DFT results

* low-cristobalite SiO2(101) carrying 4.9 single (Q³) SiOH groups per 100 Å², reaction O-Zr(C5H5)(NMe2)2* + NH2 → O-Zr(C5H5)(NMe2)(NMeCH2)* + NH3 (hydrogen abstraction by a radical; following O-H* + ZrCp(NMe2)3 → O-Zr(C5H5)(NMe2)2* + HNMe2; the grafted Zr is bonded to one O of the surface), 1.63 nm² surface cell: HSE06-D3(BJ)//r²SCAN+rVV10 calculated band gap of the thin slab before the reaction step (surface states included) 4.97 eV, pre-reaction HOMO level of the slab relative to E_vac -5.95 eV, lowest unoccupied energy level of the starting slab with respect to vacuum -0.98 eV, calculated E_gap (thin slab, incl. surface states, TS) 2.66 eV, calculated E_gap (thin slab, incl. surface states, after reaction, any gas product removed) 2.14 eV, E_HOMO − E_vac of the slab after the reaction step with any gaseous product removed -4.07 eV